First-principles data

Compound & Symmetry & System & Functional & Remark & Result \\
\hline
ZnPbSSe & P63mc, hexagonal & in the PbCdSSe lattice & rev-vdW-DF2 & - & hole mass (harmonic mean over directions) 0.596 m_e \\
MoW3S8 & P-6m2, hexagonal & biaxially strained by +0.75% in the (0001) plane & GFN1-xTB (tight binding) & - & hole mass (harmonic mean over directions) 0.674 m_e; energy relative to the unstrained cell 1.374 meV/atom; mean in-plane stress, positive in tension 1.671 GPa \\
SiGe3O8 & C2, monoclinic & +1% uniaxial strain parallel to [100] & PBEsol & doubtful & hole mass (harmonic mean over directions) 2.772 m_e \\
anti-Ruddlesden-Popper Sr4P2O & - & biaxially strained by +1.5% in the (001) plane & PBE+D3 & - & hole mass (harmonic mean over directions) 0.533 m_e; energy relative to the unstrained cell 4.194 meV/atom; mean in-plane stress, positive in tension 1.639 GPa \\
TiSiO4 (titanium orthosilicate) & Pmc21, orthorhombic & - & LDA & doubtful & hole mass (harmonic mean over directions) 1.633 m_e \\
ZrTiO4 (zirconium titanate) & I-4m2, tetragonal & biaxially strained by +2% in the (001) plane, cell otherwise fixed & r2SCAN & - & hole mass (harmonic mean over directions) 2.700 m_e; energy relative to the unstrained cell 14.10 meV/atom; mean in-plane stress, positive in tension 8.345 GPa \\
HgSiO3 & C2/m, monoclinic & - & vdW-DF & doubtful & hole mass (harmonic mean over directions) 2.162 m_e \\
PtZrS4 & P2/m, monoclinic & - & PBE+D3(BJ) & - & hole mass (harmonic mean over directions) 0.531 m_e \\
SnZnO2 & P4mm, tetragonal & - & LDA (VWN) & doubtful & hole mass (harmonic mean over directions) 1.610 m_e \\
BVO4 & I-4, tetragonal & - & PBE & doubtful & hole mass (harmonic mean over directions) 2.202 m_e \\
Li8SiGeO8 & Amm2, orthorhombic & -0.8% uniaxial strain parallel to [010] & PBEsol & doubtful & hole mass (harmonic mean over directions) 3.157 m_e \\
SnPbK2Cl6 & P4/mmm, tetragonal & - & PBE & - & hole mass (harmonic mean over directions) 0.143 m_e \\
LiZnPS4 (lithium zinc thiophosphate) & I-4, tetragonal & - & BLYP & - & hole mass (harmonic mean over directions) 0.968 m_e \\
Mo4SSe7 & P3m1, trigonal & biaxially strained by +0.5% in the (0001) plane & GFN1-xTB (tight binding) & doubtful: it relaxed to a cell whose proportions differ from the given one's by over 8% & hole mass (harmonic mean over directions) 1.399 m_e; energy relative to the unstrained cell 0.505 meV/atom; mean in-plane stress, positive in tension 0.786 GPa \\
In3AlCd2O8 & R-3m, rhombohedral & - & PBE & doubtful & hole mass (harmonic mean over directions) 1.605 m_e \\
CdPb6Se7 & R-3m, rhombohedral & - & BLYP & - & hole mass (harmonic mean over directions) 0.163 m_e \\